cubic Cs₂CdSnBr₆ (Fm3̄m, no. 225)
functional: PET-OMat-S (machine-learned potential)
bulk modulus K: 22 GPa

VCu3 (Pm-3m)
functional: HSE06 hybrid DFT
ΔE_f: 0.05 eV/atom

orthorhombic CdMn₂NAs (Cmcm, no. 63)
functional: r2SCAN meta-GGA
remark: doubtful: it relaxed to a cell whose proportions differ from the given one's by over 8%; without LO-TO splitting
highest-frequency Γ mode without LO–TO splitting: 688 1/cm

monoclinic RbBaBO₃ (C2/m, no. 12)
functional: r2SCAN+D3(BJ)
ΔE_f: -2.67 eV/atom

RuGa2 (I4/mmm)
functional: PBEsol+DMFT
max. long-lived d moment (PM state): 0.059 μB
largest instantaneous d-shell magnetic moment: 1.452 μB
quasi-particle mass in units of the bare band mass: 1.118

trigonal Ag₂ScAlO₄ (P3̄m1, no. 164), 1 + 1 superlattice
functional: AM05
remark: doubtful: it includes the strain energy of another functional's geometry
ΔE_f: -2.08 eV/atom

tetragonal Na₂RuClBr₅ (I4mm, no. 107)
functional: r2SCAN meta-GGA
lowest optical phonon frequency at Γ (imaginary shown as negative): -38.88 1/cm

Rb3K3TeS2Se3 (R3)
functional: HSE06 hybrid DFT
cell length a: 9.195 Å
c-axis length: 18.55 Å
volumetric mass density: 2.942 g/cm3
average nearest-neighbor distance: 2.870 Å
average distance from Rb to its 12 nearest neighbors: 3.985 Å